Simulation summary

Formula  Space group  Case  Functional  Remark  Result
(110)-oriented Zn2NiFe surface  P4/mmm  3.7 Å film  r²SCAN+rVV10  doubtful  spin polarization around the Fermi energy -21.10 %
B2 RuTi  -  Sc_Ru, 25% Sc  GGA-PBEsol  -  density of states within about 0.4 eV of the Fermi energy 0.948 states/eV per atom
tetragonal barium yttrium tantalate  -  Hf_Y, 1 in 4  optB88-vdW  doubtful: it includes the strain energy of another functional's geometry  substitution energy E_sub 0.94 eV
CuNiHfMg  F-43m  Co_Cu, 1 in 8  mBEEF  doubtful: it includes the strain energy of another functional's geometry  substitution energy E_sub -0.22 eV
Sc3NiAu2  P4/mmm  Pt substituting for Au, 1 in 8  r²SCAN  -  density of states within about 0.4 eV of the Fermi energy 0.668 states/eV per atom
PtPdTi2  C2/m  -  EAM (force field)  -  atomic volume 16.4 Å³ per atom
BiSbOS2  Cmc21  -  evGW0@PBEsol  -  computed electronic band gap 1.51 eV
AgTi3Te6  R-3  -  HSEsol  -  computed electronic band gap 0.00 eV
(010)-oriented ordered Ba0.5Ca0.5CO3 surface  P21/m  10.4 Å film  HSE  -  specific surface energy 0.75 J m-2
(100)-oriented MoCa2N3 surface  P-1  9.8 Å film  GGA-PBEsol  -  ionisation energy 2.77 eV
(010)-oriented Ag2Sr2Ge surface  C2/c  8.9 Å film  HSEsol  doubtful: it includes the strain energy of another functional's geometry  specific surface energy 0.74 J m-2
PdFeNb2  P4/mmm  -  MACE-MPA-0 (machine-learned potential)  -  formation energy per atom -0.16 eV per atom